Computed values

amorphous InGaZnO4 of low density (5.53 g/cm³), Ga atom (bonded to 4 O; 3.43 Å from the defect) at interstitial H (charge -1; as H on metal; nearest metals In at 1.7 Å, Ga at 2.9 Å, In at 2.9 Å, Ga at 3.4 Å and Ga at 3.5 Å) | LAK on r²SCAN geometries (remark: such values missed their lab check; a learned potential made the glass; usually not the lowest form at this charge; includes a lasting rearrangement of the glass; the sign means little, as η is near 1) | C_Q(⁷¹Ga) 15.9 MHz